With DFT-r2SCAN, we obtain for SnHfSrBaO$_6$ (F$\bar{4}$3m, #216) a density of 7.33 g/cm³, an energy above competing phases of 19 meV/atom and a cohesive energy of 6.11 eV/atom.

With DFT-r2SCAN, we obtain for Hf$_5$ScN$_5$ (C2/m, #12) a density of 12.12 g/cm³, an energy above competing phases of 32 meV/atom, a cohesive energy of 7.25 eV/atom and a states at Fermi level of 0.34 per eV per atom.

With DFT-r2SCAN, we obtain for double perovskite ReCoSr$_2$O$_6$ a density of 7.04 g/cm³, an energy above competing phases of -10 meV/atom, a cohesive energy of 5.63 eV/atom and a states at Fermi level of 0.26 per eV per atom.

With r2SCAN+rVV10, we obtain for TbSb$_3$Te$_6$ (P2$_1$/m, #11) a density of 6.43 g/cm³ and an energy above competing phases of 29 meV/atom.

With DFT-r2SCAN, we obtain for Li$_2$Cs$_2$P$_2$Se$_6$ (P2$_1$/c, #14) a density of 3.74 g/cm³, an energy above competing phases of -8 meV/atom and a cohesive energy of 3.15 eV/atom.

With DFT-r2SCAN, we obtain for Sc4Tc6Si8P (P1) (no spin) a density of 5.98 g/cm³, a cohesive energy of 5.65 eV/atom and a states at Fermi level of 0.308 per eV per atom.

With DFT-r2SCAN, we obtain for Co$_4$Cr (I4/m, #87) a density of 8.56 g/cm³, an energy above competing phases of 164 meV/atom, a cohesive energy of 4.32 eV/atom and a states at Fermi level of 1.02 per eV per atom.

With DFT-r2SCAN, we obtain for ZnY$_3$N (Pnma, #62) a density of 5.41 g/cm³, an energy above competing phases of -30 meV/atom, a cohesive energy of 4.70 eV/atom and a states at Fermi level of 0.10 per eV per atom.

Calculations on NiGa$_2$O$_4$ (nickel gallate) (Imma, #74) with r2SCAN+U yield a density of 6.16 g/cm³ and an energy above competing phases of 6 meV/atom.

Calculations on Rh5Ir3 (P4/mmm) with DFT-r2SCAN yield a density of 16.29 g/cm³, an energy above competing phases of 10 meV/atom, a cohesive energy of 6.09 eV/atom and a states at Fermi level of 1.10 per eV per atom.

With DFT-r2SCAN, we obtain for CdPdGd (P$\bar{6}$2m, #189) a density of 9.47 g/cm³, an energy above competing phases of -8 meV/atom, a cohesive energy of 3.75 eV/atom and a states at Fermi level of 0.60 per eV per atom.

Calculations on Ac2Ir (Pnma) with DFT-r2SCAN yield a density of 9.33 g/cm³, an energy above competing phases of -44 meV/atom, a cohesive energy of 5.39 eV/atom and a states at Fermi level of 0.60 per eV per atom.